First-principles data

Pd9AgSn2 (space group #123), neutral Sn vacancy defect (Vac_Sn), 24-atom cell, μi = μi(pure element) / r2SCAN+SOC (remark: doubtful: it includes the strain energy of another functional's geometry) / formation energy: 3.30 eV
NbMoSe2Te2 (space group #187), Ta dopant on a Nb site (Ta_Nb), on 1 of 4 sublattice sites / MACE-MPA-0 (machine-learned potential) (remark: doubtful: it includes the strain energy of another functional's geometry) / substitution energy: 0.16 eV
ordered Mg0.5Cd0.25Zn0.25O(11-20) (space group #156), 5.0 Å thin film / HSE / ionization energy: 6.36 eV
MgCu2-type lanthanum dialuminide / r²SCAN / lattice constant a: 8.131 Å; vs measured: a = 8.14 Å (C15)
Sr2MgAg(1 1 0) (space group #123), 5.5 Å thin film / HSE (remark: doubtful) / density of states within about 0.2 eV of the Fermi level: 0.915 states/eV per atom
Mg2BiPO6 (space group Cmcm), Se substituting for O (4-fold site), 1 in 24 / r2SCAN+rVV10 / substitution energy: 4.85 eV
Sc2Rh5GaB2 (space group #127), neutral B-on-Ga antisite (B_Ga), calculated in a cell of 40 atoms / r²SCAN / density of states within about 0.4 eV of the Fermi level: 0.295 states/eV per atom
RuPtNi2Al4 (space group P4mm), (110) surface, 4.2 Å film / HSE (remark: doubtful: it includes the strain energy of another functional's geometry) / surface energy: 1.88 J/m2